Simulation summary

At the r2SCAN+rVV10 level, the band of the Si-H stretch of SiH bonded to three Si (one mode per cell) at the reacting site before the step Si-H* + SiMe3(NMe2) → Si-SiMe3* + HNMe2 on H-saturated Si(100)-2×1 (two H per dimer, one on each Si) (cell covering 1.2 square nanometres) shows a wave number (harmonic) of 2156 1/cm, a fundamental frequency in the Morse oscillator model of 2075 1/cm and a harmonic wavenumber after deuteration (H → D) of 1551 1/cm.